the reaction CH3NC(CH3)NCH2* + O* → CH3NC(CH3)NCH* + OH* on Ru(10-15)
functional: harmonic transition-state theory on RPBE//rev-vdW-DF2
log10 of the forward reaction rate per site in s⁻¹ at unit coverages and 200 °C: -6.5
log10 of the forward reaction rate per site in s⁻¹ at unit coverages and 300 °C: -3.1
log10 of the forward reaction rate per site in s⁻¹ at unit coverages and 400 °C: -0.7
log10 of the reverse reaction rate per site in s⁻¹ at unit coverages and 300 °C: 3.5

the reaction MoCl4* → MoCl3* + Cl* on Mo(110) precovered with 14.3 Zn per nm², 1.12 nm² cell
functional: harmonic transition-state theory on r2SCAN+rVV10//rev-vdW-DF2
remark: the same calculation in rev-vdW-DF2 missed its lab check on clean surfaces' barriers; may be too fast, as any rise to the separated fragments isn't counted
base-10 logarithm of the forward reaction rate constant in s⁻¹ at 200 °C: 2.4
base-10 logarithm of the forward reaction rate constant in s⁻¹ at 300 °C: 4.2
base-10 logarithm of the forward reaction rate constant in s⁻¹ at 400 °C: 5.6
log10 of the probability of reaction per surface impingement from the gas at 300 °C: 0.0

CH₂NH* → CHNH* + H* on Co(0001)
functional: harmonic transition-state theory on optB88-vdW//rev-vdW-DF2
remark: the same calculation in rev-vdW-DF2 missed its lab check on barriers
base-10 logarithm of the forward reaction rate constant in s⁻¹ at 200 °C: 11.2
base-10 logarithm of the forward reaction rate constant in s⁻¹ at 300 °C: 11.6
base-10 logarithm of the forward reaction rate constant in s⁻¹ at 400 °C: 11.8
log10 of the reverse reaction rate per site in s⁻¹ at unit coverages and 300 °C: 8.3
log10 of the probability of reaction per surface impingement from the gas at 300 °C: 0.0

H–P bond scission of PH* to H* + P* over the Al termination of RuAl(100)
functional: harmonic transition-state theory on r2SCAN+rVV10//rev-vdW-DF2
remark: the same calculation in rev-vdW-DF2 missed its lab check on barriers
base-10 logarithm of the forward reaction rate constant in s⁻¹ at 200 °C: 10.9
base-10 logarithm of the forward reaction rate constant in s⁻¹ at 300 °C: 11.3
base-10 logarithm of the forward reaction rate constant in s⁻¹ at 400 °C: 11.5
log10 of the reverse reaction rate per site in s⁻¹ at unit coverages and 300 °C: 6.2

the reaction CH3CH(CH3)OH* → CH3CH(CH2)OH* + H* on Rh(111) precovered with 9.9 CO per nm², 1.01 nm² cell
functional: harmonic transition-state theory on rev-vdW-DF2
remark: this method missed its lab check on clean surfaces' barriers; may be too fast, as any rise to the separated fragments isn't counted
base-10 logarithm of the forward reaction rate constant in s⁻¹ at 200 °C: 5.8
base-10 logarithm of the forward reaction rate constant in s⁻¹ at 300 °C: 7.0
base-10 logarithm of the forward reaction rate constant in s⁻¹ at 400 °C: 7.8

F–H bond scission of HF* to F* + H* over the Al termination of Al₃Ti(110)
functional: harmonic transition-state theory on RPBE//rev-vdW-DF2
base-10 logarithm of the forward reaction rate constant in s⁻¹ at 200 °C: 9.2
base-10 logarithm of the forward reaction rate constant in s⁻¹ at 300 °C: 9.5
base-10 logarithm of the forward reaction rate constant in s⁻¹ at 400 °C: 9.7
log10 of the reverse reaction rate per site in s⁻¹ at unit coverages and 300 °C: 1.6
log10 of the probability of reaction per surface impingement from the gas at 300 °C: -2.8

the reaction N2H4* → NH2NH* + H* on Ir(111) precovered with 7.8 F per nm², 1.03 nm² cell
functional: harmonic transition-state theory on optB88-vdW//rev-vdW-DF2
remark: the same calculation in rev-vdW-DF2 missed its lab check on clean surfaces' barriers; the barrier may be too high, as the path starts above the reactants' lowest state
base-10 logarithm of the forward reaction rate constant in s⁻¹ at 200 °C: -3.2
base-10 logarithm of the forward reaction rate constant in s⁻¹ at 300 °C: -0.3
base-10 logarithm of the forward reaction rate constant in s⁻¹ at 400 °C: 1.7
log10 of the reverse reaction rate per site in s⁻¹ at unit coverages and 300 °C: 3.7

the reaction CO2* → CO* + O* on Si-terminated tetragonal MoSi2(112) precovered with 12.1 O per nm², 1.24 nm² cell
functional: harmonic transition-state theory on r2SCAN+rVV10//rev-vdW-DF2
remark: the same calculation in rev-vdW-DF2 missed its lab check on clean surfaces' barriers; the surface itself rearranges; the layer has a lower arrangement that the search missed; the barrier may be too high, as the path starts above the reactants' lowest state; the layer rearranges into a higher form than its reference, and a lower one may exist; may include a further rebuilding of the surface
base-10 logarithm of the forward reaction rate constant in s⁻¹ at 200 °C: 3.1
base-10 logarithm of the forward reaction rate constant in s⁻¹ at 300 °C: 4.8
base-10 logarithm of the forward reaction rate constant in s⁻¹ at 400 °C: 6.0

O loss from adsorbed MoO(OH)Cl₂ to give Mo(OH)Cl₂* and O* on β-Mo₂N(001) with Mo/N termination
functional: harmonic transition-state theory on RPBE//rev-vdW-DF2
remark: the program warned about an electronic state
base-10 logarithm of the forward reaction rate constant in s⁻¹ at 200 °C: -1.0
base-10 logarithm of the forward reaction rate constant in s⁻¹ at 300 °C: 1.6
base-10 logarithm of the forward reaction rate constant in s⁻¹ at 400 °C: 3.4
log10 of the reverse reaction rate per site in s⁻¹ at unit coverages and 300 °C: 10.6

SiH₂Cl* → SiHCl* + H* on Cu(111)
functional: harmonic transition-state theory on r2SCAN+rVV10//rev-vdW-DF2
remark: the same calculation in rev-vdW-DF2 missed its lab check on barriers
base-10 logarithm of the forward reaction rate constant in s⁻¹ at 200 °C: 10.5
base-10 logarithm of the forward reaction rate constant in s⁻¹ at 300 °C: 11.0
base-10 logarithm of the forward reaction rate constant in s⁻¹ at 400 °C: 11.4
log10 of the reverse reaction rate per site in s⁻¹ at unit coverages and 300 °C: 11.1

reaction Cu(dmap)2* → Cu(CH3N(CH3)CH2CH(CH2)O)(dmap)* + H* on Al-terminated θ-CuAl2(001) precovered with 21.9 Cu per nm², 1.83 nm² cell, dmap: 1-dimethylamino-2-propoxide
functional: harmonic transition-state theory on r2SCAN+rVV10//rev-vdW-DF2
remark: the same calculation in rev-vdW-DF2 missed its lab check on clean surfaces' barriers; the surface itself rearranges; a bond is so stretched that an adsorbate may be little more than its pieces; the layer has a lower arrangement that the search missed; the barrier may be far too high, as the path may not begin at the reactant's lowest pose; the layer rearranges into a lower form than its reference; the layer is metastable; may be too fast, as any rise to the separated fragments isn't counted
base-10 logarithm of the forward reaction rate constant in s⁻¹ at 200 °C: -6.3
base-10 logarithm of the forward reaction rate constant in s⁻¹ at 300 °C: -3.0
base-10 logarithm of the forward reaction rate constant in s⁻¹ at 400 °C: -0.6

reaction Ni(tmeda)Cl2* → Ni(CH3N(CH3)CH2CHN(CH3)CH3)Cl2* + H* on Al/Ni-terminated NiAl(110) precovered with 12.2 Al per nm², 1.64 nm² cell, tmeda: tetramethylethylenediamine
functional: harmonic transition-state theory on RPBE//rev-vdW-DF2
remark: an adsorbed state may be short-lived; it may split as it lands; the surface itself rearranges; only an estimate, as no saddle converged; may be too fast, as any rise to the separated fragments isn't counted; may be bound too weakly, as this method favours another spin
base-10 logarithm of the forward reaction rate constant in s⁻¹ at 200 °C: 3.1
base-10 logarithm of the forward reaction rate constant in s⁻¹ at 300 °C: 5.0
base-10 logarithm of the forward reaction rate constant in s⁻¹ at 400 °C: 6.3

SiF₂CH₃(ads) → SiFCH₃(ads) + F(ads) on Si-terminated C54-phase TiSi₂(111)
functional: harmonic transition-state theory on rev-vdW-DF2
remark: this method missed its lab check on barriers
base-10 logarithm of the forward reaction rate constant in s⁻¹ at 200 °C: 9.1
base-10 logarithm of the forward reaction rate constant in s⁻¹ at 300 °C: 9.7
base-10 logarithm of the forward reaction rate constant in s⁻¹ at 400 °C: 10.1
log10 of the reverse reaction rate per site in s⁻¹ at unit coverages and 300 °C: 11.9

bond-breaking step that turns adsorbed AlCl₃I into adsorbed AlCl₂I plus chlorine adatom on Al/Sc-terminated Al₃Sc(111)
functional: harmonic transition-state theory on rev-vdW-DF2
remark: this method missed its lab check on barriers
base-10 logarithm of the forward reaction rate constant in s⁻¹ at 200 °C: 10.5
base-10 logarithm of the forward reaction rate constant in s⁻¹ at 300 °C: 10.9
base-10 logarithm of the forward reaction rate constant in s⁻¹ at 400 °C: 11.1
log10 of the reverse reaction rate per site in s⁻¹ at unit coverages and 300 °C: 3.8

SiH₂OC(CH₃)(CHC(CH₃)(O))* → acac* + SiH₂* on the Si-terminated CoSi₂(111) surface, acac: acetylacetonate
functional: harmonic transition-state theory on optB88-vdW//rev-vdW-DF2
remark: the same calculation in rev-vdW-DF2 missed its lab check on barriers
base-10 logarithm of the forward reaction rate constant in s⁻¹ at 200 °C: 5.6
base-10 logarithm of the forward reaction rate constant in s⁻¹ at 300 °C: 7.0
base-10 logarithm of the forward reaction rate constant in s⁻¹ at 400 °C: 8.0
log10 of the reverse reaction rate per site in s⁻¹ at unit coverages and 300 °C: 6.1